At the rev-vdW-DF2//r²SCAN+rVV10 level, the reaction [C6H5O3P]H* + MoCl5 → [C6H5O3P]MoCl4* + HCl at a full inhibitor layer of phenylphosphonic acid (bound by PhPO3H2 + OH* → PC6H6O3* + H2O; 3.4 per nm²), less one molecule per cell, on amorphous SiO2 surface bearing 4.1 OH groups per nm² (lateral cell area: 1.45 nm²) (remark: not checked against measurements; from a constrained structure, not a true saddle; one patch of a glass that a learned potential made; the products lie above the transition state; the slab has a lower form) shows a transition-state energy (relative to the separated reactants) of -0.27 eV.